According to DFT (r2SCAN), a (10-11)-oriented Al2BaO4 surface (space group #182) (outermost layer a half layer of O, subsurface O and Al) has a surface energy of 1.64 J/m².

According to r2SCAN with HSE06 band edges, C on N's site in chalcopyrite BeSiN2 (space group I-42d) has a zero phonon line (electron capture at charge 0) of 2.57 eV, a relaxation energy (electron capture at charge 0) of 0.82 eV, a mean phonon energy (electron capture at charge 0) of 97 meV, a lower bound on the Huang Rhys factor (electron capture at charge 0) of 8.4, a classical barrier to nonradiative capture (electron capture at charge 0) of 0.93 eV and an emission peak if radiative (electron capture at charge 0) of 1.74 eV.

According to r2SCAN with HSE06 band edges, the point defect V_F in BaGeOF4 (space group #57) (8e (0.32, 0.58, 0.52), under optimal growth conditions for forming this defect) (remark: further charges may be stable) has a formation energy with Fermi level at valence band top (charge +1) of -2.49 eV, a formation energy with Fermi level at valence band top (charge 0) of 1.80 eV and a formation energy with Fermi level at valence band top (charge -1) of 5.75 eV.

At the DFT (r2SCAN) level, Ba2Sc2B4O11 (space group #15) shows a formation energy of -3.16 eV per atom.

At the r2SCAN with HSE06 band edges level, the point defect Ti_Ta in Ta3LaO9 (space group #12) (Wyckoff 4i, x = 0.42, y = 0, z = 0.26, growth conditions giving the defect its lowest formation energy) shows a formation energy with Fermi level in mid gap of 0.91 eV.

According to hybrid DFT (HSE06), Ga on Si's site next to interstitial Fe in diamond cubic Si (space group Fd-3m) has a net spin moment (charge +1) of 4 μB and a net spin moment (charge 0) of 3 μB.

According to DD-RSH-CAM, the point defect V_O in Li4CaB2O6 (space group #58) (at (x, y, z) = (0.07, 0.65, 0), Wyckoff 4g) (remark: further charges may be stable) has a transition level above valence band (+2/+1) of 5.00 eV, a transition level below conduction band (+2/+1) of 4.27 eV, a transition level above valence band (+1/0) of 5.27 eV and a transition level below conduction band (+1/0) of 4.01 eV.

At the r2SCAN+U level, VSnO4 (space group #65) shows an energy above hull of 27 meV/atom, a density of 5.91 g/cm³ and a formation energy with spin-orbit coupling of -2.185 eV/atom.

According to r2SCAN+rVV10 with HSE06 band edges, the point defect V_Te in ordered CdTe0.25Se0.75 (space group #25) (remark: further charges may be stable) has a zero phonon line (electron capture at charge +1) of 0.88 eV, a relaxation energy (electron capture at charge +1) of 0.78 eV, a mean phonon energy (electron capture at charge +1) of 11 meV, a lower bound on the Huang Rhys factor (electron capture at charge +1) of 69.3 and a classical barrier to nonradiative capture (electron capture at charge +1) of 0.00 eV.

According to DFT (r2SCAN), O_i–Zr_Si in α-quartz SiO2 (space group #154) has a transition level above valence band (+2/+1) of 0.12 eV, a transition level above valence band (+1/0) of 0.69 eV, a transition level above valence band (0/-1) of 2.67 eV and a transition level above valence band (-1/-2) of 3.46 eV.

According to DFT (r2SCAN), Cr2P5O16 (space group P2/c) has a magnetic moment of 0.22 μB per atom.

At the r2SCAN+rVV10 level, LaHBr2 (space group #194) shows a layer thickness between outermost nuclei of 3.91 Å, a layer strain when freed of 0.0 %, a layer spacing in the crystal of 6.98 Å and a shortest contact between layers of 3.88 Å.

At the r2SCAN+rVV10 level, a random alloy of AlSb0.255As0.745 (space group F-43m) shows a mean nearest neighbour distances (Al–Sb) of 2.62 Å and a mean nearest neighbour distances (Al–As) of 2.47 Å.

According to r2SCAN+rVV10, a (001)-oriented Sn2MgAgTe4 surface (space group #10) (outermost layer a half layer of MgSn, subsurface Te) has a tensile surface stress averaged over directions of -0.1 N/m.

According to hybrid DFT (HSE06), the point defect V_O in Na2Te2O5 (space group #15) (Wyckoff site 8f, x = 0.25, y = 0.25, z = 0.37) (remark: further charges may be stable) has a transition level above valence band (+2/0) of 1.91 eV and a transition level below conduction band (+2/0) of 2.18 eV.

According to r2SCAN with HSE06 band edges, Zn on Li's site in Li3Zn2SbO6 (space group C2/m) (site 4g at 0 0.33 0, in the growth that favours it most) (remark: further charges may be stable) has a formation energy with Fermi level in mid gap of -0.01 eV.

At the DFT (r2SCAN) level, the (20-1) surface of Zn3Mn3O8 (space group C2/m) (ending in half a plane of Zn over Zn and O, from the bulk band edges) shows an ionization energy of 3.45 eV.

At the PBE0 level, Ti_Si–Ge_Si in beta-Si3N4 (space group #176) shows a binding energy (positive if they attract) (Ge_Si(0) + Ti_Si(0) → Ge_Si–Ti_Si(0)) of -0.02 eV and a binding energy (positive if they attract) (Ge_Si(0) + Ti_Si(-1) → Ge_Si–Ti_Si(-1)) of -0.05 eV.

According to DFT (r2SCAN), a self-localized electron in GeSe2O6 (space group #14) has a trapping energy of 0.71 eV, a level below conduction band of 2.71 eV, a distortion energy of 2.00 eV and a hopping barrier of 0.71 eV.

According to r2SCAN with HSE06 band edges, the point defect Mn_Sb in double perovskite YSr2SbO6 has an emission width at 300 K (hole capture at charge -2) of 0.73 eV.

At the DFT (r2SCAN) level, a (111)-oriented SnMnRu2 surface (space group #225) (outermost layer Mn, subsurface Ru) shows a work function of 4.18 eV.

According to hybrid DFT (HSE06), a (20-1)-oriented VCrCa2O7 surface (space group #8) (outermost layer O, subsurface 2 O, from the bulk band edges) has an electron affinity of 4.61 eV.

According to r2SCAN with HSE06 band edges, the point defect V_Te in ZnCu2SiTe3S (space group #8) (Wyckoff site 4b, x = 0.12, y = 0.24, z = 0.73, growth conditions minimizing the defect formation energy) (remark: further charges may be stable) has a formation energy with Fermi level in mid gap of 2.15 eV.

At the r2SCAN+rVV10 with HSE06 band edges level, the point defect As_i in CaAl2Si2-type Mg2BaAs2 (remark: further charges may be stable) shows a zero phonon line (hole capture at charge 0) of 0.91 eV, a relaxation energy (hole capture at charge 0) of 0.42 eV, a mean phonon energy (hole capture at charge 0) of 21 meV, a lower bound on the Huang Rhys factor (hole capture at charge 0) of 19.9, a classical barrier to nonradiative capture (hole capture at charge 0) of 0.14 eV and an emission peak if radiative (hole capture at charge 0) of 0.49 eV.